First-principles data

According to LAK on r2SCAN geometries, a Zn atom (bonded to 5 O; 3.48 Å from the defect) at an O vacancy (charge +2; the missing O was bonded to 2 In and 2 Zn; nearest metals Zn at 1.7 Å, In at 2.6 Å, Ga at 3.0 Å, Zn at 3.1 Å and Zn at 3.2 Å) in amorphous In-Ga-Zn oxide (In:Ga:Zn = 1:1:2) (remark: such values missed their lab check; a learned potential made the glass; includes a lasting rearrangement of the glass) has a ⁶⁷Zn quadrupole coupling C_Q (eQV_zz/h) of 36.4 MHz.